{"formula": "the reaction NbCp(CO)4* → Nb(cyclo[CCHCHCHCH])(CO)4* + H* on Si-terminated NbSi2(10-12) precovered with 15.6 Nb per nm²", "case": "2.05 nm² cell", "xc": "harmonic transition-state theory on rev-vdW-DF2", "remark": "this method missed its lab check on clean surfaces' barriers; the surface itself rearranges; it may split as it lands; the barrier may be too high, as the path starts above the reactants' lowest state; may be too fast, as any rise to the separated fragments isn't counted", "log10(k1/s⁻¹), forward step, T = 200 °C": -6.0, "log10(k1/s⁻¹), forward step, T = 300 °C": -2.6, "log10(k1/s⁻¹), forward step, T = 400 °C": -0.1}
{"formula": "decomposition of adsorbed Ru(CH₃)F₄ to adsorbed RuF₄ and adsorbed CH₃ on the Ru(0001) surface", "xc": "harmonic transition-state theory on rev-vdW-DF2", "remark": "this method missed its lab check on barriers; further bonds break past the saddle", "log10(k1/s⁻¹), forward step, T = 200 °C": 10.3, "log10(k1/s⁻¹), forward step, T = 300 °C": 10.7, "log10(k1/s⁻¹), forward step, T = 400 °C": 11.0, "log10 of the reverse rate coefficient in s⁻¹ per surface site at 300 °C, for unit coverages of the reacting species": 6.4}
{"formula": "*Al(CH₃)I₂ → *AlI₂ + *CH₃ on the Al-terminated (110) facet of Al₃Ti", "xc": "harmonic transition-state theory on r2SCAN+rVV10//rev-vdW-DF2", "remark": "the same calculation in rev-vdW-DF2 missed its lab check on barriers", "log10(k1/s⁻¹), forward step, T = 200 °C": 9.0, "log10(k1/s⁻¹), forward step, T = 300 °C": 9.5, "log10(k1/s⁻¹), forward step, T = 400 °C": 9.9, "log10 of the reverse rate coefficient in s⁻¹ per surface site at 300 °C, for unit coverages of the reacting species": 11.5, "base-10 logarithm of the reactive sticking coefficient at 300 °C": 0.0}
{"formula": "CH₃Cl_ads → CH₃_ads + Cl_ads on silicon-terminated tetragonal WSi₂(112)", "xc": "harmonic transition-state theory on r2SCAN+rVV10//rev-vdW-DF2", "remark": "the same calculation in rev-vdW-DF2 missed its lab check on barriers", "log10(k1/s⁻¹), forward step, T = 200 °C": 5.0, "log10(k1/s⁻¹), forward step, T = 300 °C": 6.2, "log10(k1/s⁻¹), forward step, T = 400 °C": 7.0, "log10 of the reverse rate coefficient in s⁻¹ per surface site at 300 °C, for unit coverages of the reacting species": -16.6, "base-10 logarithm of the reactive sticking coefficient at 300 °C": -4.9}
{"formula": "the reaction CH3CCHCCH3* → CH3CCHCCH2* + H* on Al-terminated θ-CuAl2(001)", "xc": "harmonic transition-state theory on r2SCAN+rVV10//rev-vdW-DF2", "remark": "the same calculation in rev-vdW-DF2 missed its lab check on barriers", "log10(k1/s⁻¹), forward step, T = 200 °C": 2.4, "log10(k1/s⁻¹), forward step, T = 300 °C": 4.2, "log10(k1/s⁻¹), forward step, T = 400 °C": 5.5, "log10 of the reverse rate coefficient in s⁻¹ per surface site at 300 °C, for unit coverages of the reacting species": 4.5}
{"formula": "the reaction Ni(iPr-amd)2* → Ni(CH3CH(CH3)NC(CH2)NCH(CH3)CH3)(iPr-amd)* + H* on Ni/Si-terminated NiSi(111) precovered with 2.6 Si per nm²", "case": "1.54 nm² cell, iPr-amd: N,N'-diisopropylacetamidinate", "xc": "harmonic transition-state theory on rev-vdW-DF2", "remark": "this method missed its lab check on clean surfaces' barriers; the surface itself rearranges; the layer rearranges into a higher form than its reference, and a lower one may exist; may be too fast, as any rise to the separated fragments isn't counted", "log10(k1/s⁻¹), forward step, T = 200 °C": -12.7, "log10(k1/s⁻¹), forward step, T = 300 °C": -8.3, "log10(k1/s⁻¹), forward step, T = 400 °C": -5.1}
{"formula": "surface decomposition of SiH₂Cl₂* to SiHCl₂* + H* on the Si termination of CoSi₂(111)", "xc": "harmonic transition-state theory on r2SCAN+rVV10//rev-vdW-DF2", "remark": "the same calculation in rev-vdW-DF2 missed its lab check on barriers; the saddle is mainly another motion than the bond's breaking", "log10(k1/s⁻¹), forward step, T = 200 °C": 9.8, "log10(k1/s⁻¹), forward step, T = 300 °C": 10.2, "log10(k1/s⁻¹), forward step, T = 400 °C": 10.5, "log10 of the reverse rate coefficient in s⁻¹ per surface site at 300 °C, for unit coverages of the reacting species": -0.3, "base-10 logarithm of the reactive sticking coefficient at 300 °C": -2.7}
{"formula": "SiH₃N(CH₃)₂(ads) → SiH₂N(CH₃)₂(ads) + H(ads) on Ni-terminated δ-Ni₂Si(100) (axes b < a < c)", "xc": "harmonic transition-state theory on RPBE//rev-vdW-DF2", "remark": "it probably has a faster way to split", "log10(k1/s⁻¹), forward step, T = 200 °C": 13.0, "log10(k1/s⁻¹), forward step, T = 300 °C": 13.1, "log10(k1/s⁻¹), forward step, T = 400 °C": 13.1, "log10 of the reverse rate coefficient in s⁻¹ per surface site at 300 °C, for unit coverages of the reacting species": 7.4, "base-10 logarithm of the reactive sticking coefficient at 300 °C": 0.0}
{"formula": "Rh(CH₂CHCH₂)* → Rh* + CH₂CHCH₂* on Rh(111) with 11.9 preadsorbed O atoms per nm²", "case": "in-plane cell area 1.01 nm²", "xc": "harmonic transition-state theory on r2SCAN+rVV10//rev-vdW-DF2", "remark": "the same calculation in rev-vdW-DF2 missed its lab check on clean surfaces' barriers; the layer rearranges into a higher form than its reference, and a lower one may exist; the barrier may be too high, as the path starts above the reactants' lowest state; the slab's lower magnetic state isn't used", "log10(k1/s⁻¹), forward step, T = 200 °C": -15.1, "log10(k1/s⁻¹), forward step, T = 300 °C": -10.3, "log10(k1/s⁻¹), forward step, T = 400 °C": -6.9, "log10 of the reverse rate coefficient in s⁻¹ per surface site at 300 °C, for unit coverages of the reacting species": -2.6}
{"formula": "reaction Zn(Me-amd)* → Zn* + Me-amd* on Cu(111)", "case": "Me-amd: N,N'-dimethylacetamidinate", "xc": "harmonic transition-state theory on optB88-vdW//rev-vdW-DF2", "remark": "the same calculation in rev-vdW-DF2 missed its lab check on barriers; the saddle has no imaginary mode on a rigid slab", "log10(k1/s⁻¹), forward step, T = 200 °C": 11.9, "log10(k1/s⁻¹), forward step, T = 300 °C": 11.9, "log10(k1/s⁻¹), forward step, T = 400 °C": 12.0, "log10 of the reverse rate coefficient in s⁻¹ per surface site at 300 °C, for unit coverages of the reacting species": 11.4}
{"formula": "the reaction AlClF2* → AlF2* + Cl* on Al/Ir-terminated IrAl(110)", "xc": "harmonic transition-state theory on RPBE//rev-vdW-DF2", "remark": "an earlier saddle may be higher", "log10(k1/s⁻¹), forward step, T = 200 °C": 6.9, "log10(k1/s⁻¹), forward step, T = 300 °C": 7.9, "log10(k1/s⁻¹), forward step, T = 400 °C": 8.6, "log10 of the reverse rate coefficient in s⁻¹ per surface site at 300 °C, for unit coverages of the reacting species": 9.0, "base-10 logarithm of the reactive sticking coefficient at 300 °C": 0.0}
{"formula": "the reaction BF3* → BF2* + F* on Mo(321)", "xc": "harmonic transition-state theory on RPBE//rev-vdW-DF2", "log10(k1/s⁻¹), forward step, T = 200 °C": 8.6, "log10(k1/s⁻¹), forward step, T = 300 °C": 9.3, "log10(k1/s⁻¹), forward step, T = 400 °C": 9.9, "log10 of the reverse rate coefficient in s⁻¹ per surface site at 300 °C, for unit coverages of the reacting species": 4.1, "base-10 logarithm of the reactive sticking coefficient at 300 °C": -5.6}
{"formula": "the reaction Ti(cyclo[CCHCHCHCHCH])(C6H6)* → Ti(C6H6)* + cyclo[CCHCHCHCHCH]* on N/Ti-terminated TiN(100)", "xc": "harmonic transition-state theory on rev-vdW-DF2", "remark": "this method missed its lab check on barriers", "log10(k1/s⁻¹), forward step, T = 200 °C": -1.4, "log10(k1/s⁻¹), forward step, T = 300 °C": 1.1, "log10(k1/s⁻¹), forward step, T = 400 °C": 2.9, "log10 of the reverse rate coefficient in s⁻¹ per surface site at 300 °C, for unit coverages of the reacting species": 11.3}
{"formula": "the reaction SiBrN(CH3)2* → N(CH3)2* + SiBr* on Si-terminated TaSi2(10-12)", "xc": "harmonic transition-state theory on optB88-vdW//rev-vdW-DF2", "remark": "the same calculation in rev-vdW-DF2 missed its lab check on barriers", "log10(k1/s⁻¹), forward step, T = 200 °C": 8.9, "log10(k1/s⁻¹), forward step, T = 300 °C": 9.6, "log10(k1/s⁻¹), forward step, T = 400 °C": 10.2, "log10 of the reverse rate coefficient in s⁻¹ per surface site at 300 °C, for unit coverages of the reacting species": 7.8}
{"formula": "reaction N2H4* → 2 NH2* on Mo/N-terminated β-Mo2N(001)", "xc": "harmonic transition-state theory on optB88-vdW//rev-vdW-DF2", "remark": "the same calculation in rev-vdW-DF2 missed its lab check on barriers", "log10(k1/s⁻¹), forward step, T = 200 °C": 11.9, "log10(k1/s⁻¹), forward step, T = 300 °C": 12.2, "log10(k1/s⁻¹), forward step, T = 400 °C": 12.4, "log10 of the reverse rate coefficient in s⁻¹ per surface site at 300 °C, for unit coverages of the reacting species": -8.6, "base-10 logarithm of the reactive sticking coefficient at 300 °C": 0.0}
{"formula": "Al(CH₃)₃* + TaI₅* → Al(CH₃)₃I* + TaI₄* on Al₃Ta(110) (Al termination)", "xc": "harmonic transition-state theory on RPBE//rev-vdW-DF2", "remark": "only an estimate, as no saddle converged; further bonds break past the saddle", "log10 of the forward rate coefficient in s⁻¹ per surface site at 200 °C, for unit coverages of the reactants": 3.4, "log10 of the forward rate coefficient in s⁻¹ per surface site at 300 °C, for unit coverages of the reactants": 4.9, "log10 of the forward rate coefficient in s⁻¹ per surface site at 400 °C, for unit coverages of the reactants": 6.0, "log10 of the reverse rate coefficient in s⁻¹ per surface site at 300 °C, for unit coverages of the reacting species": -6.0}
{"formula": "the reaction CH3CCC(CH3)O* → CH3C(O)CCCH2* + H* on Ru/Si-terminated CsCl-type RuSi(110)", "xc": "harmonic transition-state theory on r2SCAN+rVV10//rev-vdW-DF2", "remark": "the same calculation in rev-vdW-DF2 missed its lab check on barriers", "log10(k1/s⁻¹), forward step, T = 200 °C": 7.2, "log10(k1/s⁻¹), forward step, T = 300 °C": 8.2, "log10(k1/s⁻¹), forward step, T = 400 °C": 8.9, "log10 of the reverse rate coefficient in s⁻¹ per surface site at 300 °C, for unit coverages of the reacting species": 9.4, "base-10 logarithm of the reactive sticking coefficient at 300 °C": 0.0}
{"formula": "CH₃C(CH₂)(CH₃)N* → CH₃C(CH₂)CH₃* + N* on the Mo/Si-terminated (110) surface of tetragonal MoSi₂", "xc": "harmonic transition-state theory on RPBE//rev-vdW-DF2", "log10(k1/s⁻¹), forward step, T = 200 °C": 7.6, "log10(k1/s⁻¹), forward step, T = 300 °C": 8.6, "log10(k1/s⁻¹), forward step, T = 400 °C": 9.3, "log10 of the reverse rate coefficient in s⁻¹ per surface site at 300 °C, for unit coverages of the reacting species": 7.3}
{"formula": "decomposition of chemisorbed or physisorbed CH₂CHNH₂ to surface-bound CHCHNH₂ and H on Al/Ni-terminated NiAl(110)", "xc": "harmonic transition-state theory on RPBE//rev-vdW-DF2", "log10(k1/s⁻¹), forward step, T = 200 °C": 4.2, "log10(k1/s⁻¹), forward step, T = 300 °C": 5.6, "log10(k1/s⁻¹), forward step, T = 400 °C": 6.6, "log10 of the reverse rate coefficient in s⁻¹ per surface site at 300 °C, for unit coverages of the reacting species": 7.2, "base-10 logarithm of the reactive sticking coefficient at 300 °C": -13.2}
{"formula": "dissociation of adsorbed NO into adsorbed N and adsorbed O on Si-terminated RhSi(011) with the MnP structure (b < a < c setting)", "xc": "harmonic transition-state theory on rev-vdW-DF2", "remark": "this method missed its lab check on barriers", "log10(k1/s⁻¹), forward step, T = 200 °C": 9.4, "log10(k1/s⁻¹), forward step, T = 300 °C": 10.1, "log10(k1/s⁻¹), forward step, T = 400 °C": 10.5, "log10 of the reverse rate coefficient in s⁻¹ per surface site at 300 °C, for unit coverages of the reacting species": -0.1}
{"formula": "reaction CpH* → (Cp)* + H* on Sc/Si-terminated ScSi(010) (axes c < a < b)", "xc": "harmonic transition-state theory on RPBE//rev-vdW-DF2", "log10(k1/s⁻¹), forward step, T = 200 °C": 12.1, "log10(k1/s⁻¹), forward step, T = 300 °C": 12.3, "log10(k1/s⁻¹), forward step, T = 400 °C": 12.4, "log10 of the reverse rate coefficient in s⁻¹ per surface site at 300 °C, for unit coverages of the reacting species": 1.5, "base-10 logarithm of the reactive sticking coefficient at 300 °C": -1.9}
{"formula": "dissociation of BOC(CH₃)(CHC(CH₃)(O))* into acac* and B* on Ir(211)", "case": "acac: acetylacetonate", "xc": "harmonic transition-state theory on rev-vdW-DF2", "remark": "this method missed its lab check on barriers", "log10(k1/s⁻¹), forward step, T = 200 °C": 1.3, "log10(k1/s⁻¹), forward step, T = 300 °C": 3.4, "log10(k1/s⁻¹), forward step, T = 400 °C": 4.9, "log10 of the reverse rate coefficient in s⁻¹ per surface site at 300 °C, for unit coverages of the reacting species": 4.5}
{"formula": "decomposition of adsorbed cyclo[C(CH₂)CCHCHCH] to adsorbed cyclo[C(CH)CCHCHCH] and adsorbed H on Si-terminated PtSi(011) (cell axes b < a < c)", "xc": "harmonic transition-state theory on RPBE//rev-vdW-DF2", "log10(k1/s⁻¹), forward step, T = 200 °C": 2.7, "log10(k1/s⁻¹), forward step, T = 300 °C": 4.5, "log10(k1/s⁻¹), forward step, T = 400 °C": 5.8, "log10 of the reverse rate coefficient in s⁻¹ per surface site at 300 °C, for unit coverages of the reacting species": -0.1}
{"formula": "surface reaction Al(CH₃)₃F* + TiF₃* → Al(CH₃)₂F* + Ti(CH₃)F₃* on the Al-terminated γ-TiAl(110) surface", "xc": "harmonic transition-state theory on RPBE//rev-vdW-DF2", "remark": "may include the slab's own magnetism; a lower minimum lies just before the saddle", "log10 of the forward rate coefficient in s⁻¹ per surface site at 200 °C, for unit coverages of the reactants": 3.7, "log10 of the forward rate coefficient in s⁻¹ per surface site at 300 °C, for unit coverages of the reactants": 5.3, "log10 of the forward rate coefficient in s⁻¹ per surface site at 400 °C, for unit coverages of the reactants": 6.4}
{"formula": "decomposition of the PF adsorbate to F and P adatoms on mixed Al/Co-terminated CoAl(110)", "xc": "harmonic transition-state theory on RPBE//rev-vdW-DF2", "remark": "the saddle is mainly another motion than the bond's breaking", "log10(k1/s⁻¹), forward step, T = 200 °C": 10.7, "log10(k1/s⁻¹), forward step, T = 300 °C": 11.0, "log10(k1/s⁻¹), forward step, T = 400 °C": 11.2, "log10 of the reverse rate coefficient in s⁻¹ per surface site at 300 °C, for unit coverages of the reacting species": 8.2}
{"formula": "CH₂CHCH* decomposition to C₂H₂* + CH₂* on an Si-terminated IrSi(011) slab with axes labelled so that b < a < c", "xc": "harmonic transition-state theory on rev-vdW-DF2", "remark": "this method missed its lab check on barriers", "log10(k1/s⁻¹), forward step, T = 200 °C": -2.2, "log10(k1/s⁻¹), forward step, T = 300 °C": 0.5, "log10(k1/s⁻¹), forward step, T = 400 °C": 2.4, "log10 of the reverse rate coefficient in s⁻¹ per surface site at 300 °C, for unit coverages of the reacting species": 5.4}
{"formula": "reaction NH2* → NH* + H* on Si-terminated ZrSi2(021) (axes c < a < b)", "xc": "harmonic transition-state theory on optB88-vdW//rev-vdW-DF2", "remark": "the same calculation in rev-vdW-DF2 missed its lab check on barriers", "log10(k1/s⁻¹), forward step, T = 200 °C": 1.0, "log10(k1/s⁻¹), forward step, T = 300 °C": 3.1, "log10(k1/s⁻¹), forward step, T = 400 °C": 4.5, "log10 of the reverse rate coefficient in s⁻¹ per surface site at 300 °C, for unit coverages of the reacting species": 0.9}
{"formula": "dissociation step CHNH(a) → CH(a) + NH(a) on the Si-terminated C49-TiSi₂(021) slab (bulk cell with a < c < b)", "xc": "harmonic transition-state theory on r2SCAN+rVV10//rev-vdW-DF2", "remark": "the same calculation in rev-vdW-DF2 missed its lab check on barriers", "log10(k1/s⁻¹), forward step, T = 200 °C": 6.3, "log10(k1/s⁻¹), forward step, T = 300 °C": 7.5, "log10(k1/s⁻¹), forward step, T = 400 °C": 8.3, "log10 of the reverse rate coefficient in s⁻¹ per surface site at 300 °C, for unit coverages of the reacting species": -5.1}
{"formula": "splitting of adsorbed Ta(NH₂)F₃ into adsorbed Ta(NH)F₃ and one hydrogen adatom on the nitrogen-terminated (10-11) plane of epsilon-phase TaN", "xc": "harmonic transition-state theory on rev-vdW-DF2", "remark": "this method missed its lab check on barriers", "log10(k1/s⁻¹), forward step, T = 200 °C": 3.5, "log10(k1/s⁻¹), forward step, T = 300 °C": 5.2, "log10(k1/s⁻¹), forward step, T = 400 °C": 6.4, "log10 of the reverse rate coefficient in s⁻¹ per surface site at 300 °C, for unit coverages of the reacting species": -5.5}
{"formula": "surface decomposition of SiBrI₂* to SiBrI* + I* on the Si termination of Mo₃Si(110)", "xc": "harmonic transition-state theory on RPBE//rev-vdW-DF2", "log10(k1/s⁻¹), forward step, T = 200 °C": 10.6, "log10(k1/s⁻¹), forward step, T = 300 °C": 10.9, "log10(k1/s⁻¹), forward step, T = 400 °C": 11.2, "log10 of the reverse rate coefficient in s⁻¹ per surface site at 300 °C, for unit coverages of the reacting species": 10.8}
{"formula": "the reaction Me-amd* + CH3OH* → HMe-amd* + CH3O* on Ni(111)", "case": "HMe-amd: N,N'-dimethylacetamidine, Me-amd: N,N'-dimethylacetamidinate", "xc": "harmonic transition-state theory on rev-vdW-DF2", "remark": "this method missed its lab check on barriers", "log10 of the forward rate coefficient in s⁻¹ per surface site at 200 °C, for unit coverages of the reactants": 10.3, "log10 of the forward rate coefficient in s⁻¹ per surface site at 300 °C, for unit coverages of the reactants": 10.4, "log10 of the forward rate coefficient in s⁻¹ per surface site at 400 °C, for unit coverages of the reactants": 10.4, "log10 of the reverse rate coefficient in s⁻¹ per surface site at 300 °C, for unit coverages of the reacting species": 10.1}
{"formula": "the reaction RuH* → Ru* + H* on Al-terminated RuAl(100)", "xc": "harmonic transition-state theory on RPBE//rev-vdW-DF2", "log10(k1/s⁻¹), forward step, T = 200 °C": 4.6, "log10(k1/s⁻¹), forward step, T = 300 °C": 6.0, "log10(k1/s⁻¹), forward step, T = 400 °C": 7.0, "log10 of the reverse rate coefficient in s⁻¹ per surface site at 300 °C, for unit coverages of the reacting species": 7.8}